Calculated properties

* In4NAs3 [P3m1], on the lattice of In4NP3: WC density of states within about 0.2 eV of the Fermi level 0.090 states/eV per atom
* Sr₂Mn₄SnSi₃ [Amm2, no. 38]: GGA-PBEsol volume 18 Å³ per atom
* Co₃Al₂ [R3̄m, no. 166], uniaxial strain ∥ [0001]: +1.6%: MS0 magnetic moment 0.6 μB per atom
* ZrRuFeSi [F4̄3m, no. 216]: GGA-PBEsol (remark: without LO-TO splitting) highest zone-center phonon 278 cm⁻¹
* InGaNSb [P3m1, no. 156], under an applied pressure of 3 GPa: r²SCAN calculated band gap 0.0 eV
* NbPt₂Se₆ [C2/m, no. 12]: r2SCAN+D3(BJ) mean distance from the Nb site to its 6 nearest neighbours 2.602 Å
* MnZn₃Te₂Se₂ [Cmm2, no. 35]: HSE (remark: not the ground state) formation energy -0.7 eV per atom
* W₂NbS₅Te [P3m1, no. 156]: r2SCAN+D3(BJ) bulk modulus 57 GPa
* MgGe2Sn2O5 [Cm]: GGA-PBEsol density 5.012 g/cm³, mean distance to the nearest neighbour 2.009 Å, lattice constant a 13.04 Å, lattice constant b 3.186 Å, lattice constant c 9.836 Å, β of the conventional cell 127.8 °
* PbTaNO2 [P4/mmm]: SevenNet-l3i5 (machine-learned potential) (remark: without LO-TO splitting) highest zone-center phonon 541 cm⁻¹
* Ni4SiGe3 [Pm], +3% biaxial strain in the (010) plane: GGA-PBEsol calculated band gap 0.0 eV
* ordered Sn₀.₅₆₂₅Si₀.₄₃₇₅ [P3m1, no. 156]: SCAN calculated band gap 0.0 eV
* LaCoSn6 [P4/mmm], at 1 GPa: GGA-PBEsol volume 25 Å³ per atom
* Ba2CoNaN [P4/mmm]: HSE elastic constant C33 200.7 GPa, elastic constant C44 17.00 GPa, Poisson's ratio (Hill average) 0.271, longitudinal speed of sound in a polycrystal 3.948 km/s, transverse speed of sound in a polycrystal 2.211 km/s, elastic Debye temperature 250.7 K
* FeGa6Ge2 [P-62m]: r²SCAN lowest optical phonon at the zone centre (negative if imaginary) 47.94 cm⁻¹
* TaAsS [Immm, no. 71]: PET-MAD-S 1.6 (machine-learned potential) (remark: without LO-TO splitting) highest zone-center phonon 328 cm⁻¹
* Cs₂MgPb [Cmcm, no. 63]: r²SCAN shear modulus (Hill average) 4.77 GPa, Young's modulus (Hill average) 12.47 GPa, Poisson's ratio (Hill average) 0.308, longitudinal speed of sound in a polycrystal 2.018 km/s, transverse speed of sound in a polycrystal 1.064 km/s
* LaO₂ [Fm3̄m, no. 225]: AM05 density of states within about 0.2 eV of the Fermi level 1.807 states/eV per atom, mean Fermi velocity 1.716 10⁵ m/s
* V₂Sn₃S₆Se₄ [P3m1, no. 156]: PBEsol+DMFT largest lasting moment of a d shell in the paramagnet 1.079 μB, largest instantaneous moment of a d shell 1.996 μB, mass enhancement of the quasiparticles 2.008
* CsGeI₂Br [Pmmm, no. 47]: GGA-PBEsol (remark: doubtful) electron effective mass 0.19 electron masses
* tantalum disulfide (TaS₂) [P4₂/mnm, no. 136]: DFT-LDA formation energy -1.2 eV per atom; vs observed: TaS2 (hexagonal): formation enthalpy = -354 kJ/mol (298 K)
* Ba₂RuHgO₆ [Fm3̄m, no. 225]: MACE-MPA-0 (machine-learned potential) lowest optical phonon at the zone centre (negative if imaginary) -144.7 cm⁻¹
* ordered PbS₀.₅Te₀.₅ [Cmmm, no. 65]: r2SCAN+rVV10 (remark: doubtful: it includes the strain energy of another functional's geometry) energy relative to the I41/amd order -28.64 meV/atom
* CaIn₅O₈ [F4̄3m, no. 216], under an applied pressure of 10 GPa: GGA-PBEsol volume 13 Å³ per atom